Mg2Ge3O8 in C2/m, O vacancy, site 8j at 0.11 0.23 0.87 / r2SCAN with HSE06 band edges (remark: further charges may be stable) / number of singly occupied orbitals in the +2 charge state: 0.00 / number of singly occupied orbitals in the 0 charge state: 0.00 / number of singly occupied orbitals in the -1 charge state: 1
F₃ISn₂ in Cmcm, #63, (100) slab, top layer F3ISn2, then F3ISn2 / r2SCAN / γ_surf: 0.2 J/m2
sulfur(VI) oxide in P2₁/c, #14, (100) slab, top layer 2 O, then S, from the bulk band edges / r2SCAN+rVV10 / electron affinity: 3.6 eV
BaCaSi in Pnma, #62, (100) slab, top layer Ba, then Ca / r2SCAN / shift of the outer Ba atoms toward the vacuum, relative to the slab midplane: -0.19 Å
CuNbS₄Ta in P3m1, #156 / r2SCAN+rVV10 / density of states at the Fermi level with spin-orbit coupling: 0.32 per eV per atom / cohesive energy with SOC: 5.51 eV per atom
Li2BeSiO4 in Pc, (010) surface, ending in O over LiBe, O and O / r2SCAN / γ_surf: 0.8 J/m2
tetragonal perovskite barium metatitanate, substitutional Hf on the Ba site / DD-RSH-CAM (remark: further charges may be stable; By its imaginary polar vibration the perfect crystal would distort at 0 K, and these numbers are for the undistorted form) / photoluminescence linewidth at 300 K for recombination of a valence-band hole with the defect in charge state +1: 0.77 eV
copper(II) monofluorophosphate in P1̄, #2, (010) slab, top layer half a layer of O, then CuO, F, P, O, half a layer of O and F / r2SCAN / atom-projected moment m of the Cu atoms closest to the surface: 0.64 Bohr magnetons
Bi₂O₂Te₀.₆₂₅Se₀.₃₇₅ in I4/mmm, #139, random-alloy phase / HSE06 (remark: The cell didn't keep the structure that is given, since the atoms of one kind of site moved 0.09 Å together, so its values are those of a distorted form) / band gap to the lowest conduction band at (0.5, 0.5, 0) on the Brillouin zone boundary: 0.95 eV
Al₂MgO₆Ti in R3, #146, substitutional Ga on the Ti site / r2SCAN with HSE06 band edges (remark: further charges may be stable) / spectral width of the emission at T = 300 K (e⁻ capture, initial q = 0): 0.75 eV
HgS₃Zn₂ in Fdd2, #43, substitutional F on the S site, site 16b at 0.02 0.42 0.62 / r2SCAN with HSE06 band edges / transition level ε(+/-) measured from the VBM: 1.51 eV / transition level ε(+/-) measured down from the CBM: 0.60 eV
BaMg5As4 in P-3m1, interstitial As / r2SCAN with HSE06 band edges (remark: further charges may be stable) / transition level ε(+/-) measured from the VBM: 0.72 eV / transition level ε(+/-) measured down from the CBM: 0.66 eV